Calculated properties

Within PBEsol, IrNiGe₂ (P2₁/m) is found to have a minimum optical phonon frequency ω_min at the Γ point (imaginary modes negative) of 90.39 cm-1.
Within PET-OMat-S (machine-learned potential), CuCoLa₂O₆ (R-3) is found to have a minimum optical phonon frequency ω_min at the Γ point (imaginary modes negative) of 80.35 cm-1.
SnGe₅C₂ (Pmm2) was studied in GFN1-xTB (tight binding), where its minimum optical phonon frequency ω_min at the Γ point (imaginary modes negative) equals 27.71 cm-1.
Within PBEsol, antiperovskite Cu₄N is found to have a minimum optical phonon frequency ω_min at the Γ point (imaginary modes negative) of 80.67 cm-1.